{"compound": "In2Al3P2As3", "space_group": "Cm, No. 8", "system": "+2.4% [001] uniaxial strain", "method": "DFT (PBE)", "energy relative to the unstrained cell [meV/atom]": 4.896, "uniaxial stress, positive in tension [GPa]": 2.675}
{"compound": "HfMo2N3", "space_group": "C2/m, No. 12", "system": "+0.8% [010] uniaxial strain", "method": "PET-OMat-S (machine-learned potential)", "energy relative to the unstrained cell [meV/atom]": 0.689, "uniaxial stress, positive in tension [GPa]": 2.645}
{"compound": "Sr3HfTiO7", "space_group": "I4mm, No. 107", "system": "+2.4% (001) biaxial strain", "method": "DFT (PBEsol)", "energy relative to the unstrained cell [meV/atom]": 14.06, "mean in-plane stress, positive in tension [GPa]": 6.672}
{"compound": "MnFe4Ni11", "space_group": "Cm, No. 8", "system": "+2.4% biaxial strain in (010), no Poisson relaxation", "method": "MEAM (force field)", "energy relative to the unstrained cell [meV/atom]": 14.76, "mean in-plane stress, positive in tension [GPa]": 8.199}
{"compound": "SiGe", "space_group": "P21/m", "system": "-2% biaxial strain in the (001) plane", "method": "GFN1-xTB (tight binding)", "energy relative to the unstrained cell [meV/atom]": 8.898, "mean in-plane stress, positive in tension [GPa]": -3.095}
{"compound": "zinc pyroarsenate", "space_group": "C2/m, No. 12", "system": "+2% [010] uniaxial strain", "method": "CHGNet 0.3.0 (machine-learned potential)", "energy relative to the unstrained cell [meV/atom]": 0.805, "uniaxial stress, positive in tension [GPa]": 1.022}
{"compound": "NbRu4MoC6", "space_group": "P-6m2, No. 187", "system": "+1.5% [0001] uniaxial strain", "method": "MACE-MPA-0 (machine-learned potential)", "energy relative to the unstrained cell [meV/atom]": 3.487, "uniaxial stress, positive in tension [GPa]": 7.530}
{"compound": "ordered Ge0.25Si0.75O2", "space_group": "P321, No. 150", "system": "-2% (0001) biaxial strain", "method": "MACE-MPA-0+D3(BJ) (machine-learned potential)", "energy relative to the unstrained cell [meV/atom]": 2.995, "mean in-plane stress, positive in tension [GPa]": -1.542}
{"compound": "ordered In0.5Al0.5Bi", "space_group": "P-4m2, No. 115", "system": "+2.4% biaxial strain in (001), no Poisson relaxation", "method": "revPBE", "energy relative to the unstrained cell [meV/atom]": 8.663, "mean in-plane stress, positive in tension [GPa]": 1.569}
{"compound": "BiSb3Te6", "space_group": "R3m", "system": "-1.5% biaxial strain in the (0001) plane", "method": "DFT (LDA)", "energy relative to the unstrained cell [meV/atom]": 3.379, "mean in-plane stress, positive in tension [GPa]": -1.152}
{"compound": "BaGa2As2", "space_group": "P21/c, No. 14", "system": "-1.5% (010) biaxial strain", "method": "PET-OMAD-S (machine-learned potential)", "energy relative to the unstrained cell [meV/atom]": 3.025, "mean in-plane stress, positive in tension [GPa]": -1.295}
{"compound": "NaCdSb", "space_group": "Pnma, No. 62", "system": "-1.2% (100) biaxial strain", "method": "DFT (r2SCAN)", "energy relative to the unstrained cell [meV/atom]": 2.246, "mean in-plane stress, positive in tension [GPa]": -1.132}
{"compound": "SnGe2Si3N8", "space_group": "C2, No. 5", "system": "+1% (001) biaxial strain", "method": "SevenNet-l3i5 (machine-learned potential)", "energy relative to the unstrained cell [meV/atom]": 2.769, "mean in-plane stress, positive in tension [GPa]": 3.875}
{"compound": "TaNbV2O10", "space_group": "P4, No. 75", "system": "+0.8% [001] uniaxial strain", "method": "DFT (PBEsol)", "energy relative to the unstrained cell [meV/atom]": 0.211, "uniaxial stress, positive in tension [GPa]": 0.898}
{"compound": "NaLaZn2Cd2P4", "space_group": "Pm, No. 6", "system": "+2% [010] uniaxial strain", "method": "DFT (PBEsol)", "energy relative to the unstrained cell [meV/atom]": 2.634, "uniaxial stress, positive in tension [GPa]": 2.120}
{"compound": "BaCaTi2O6", "space_group": "Fm-3m", "system": "-1.5% biaxial strain in the (111) plane", "method": "SevenNet-0 (machine-learned potential)", "energy relative to the unstrained cell [meV/atom]": 6.001, "mean in-plane stress, positive in tension [GPa]": -5.229}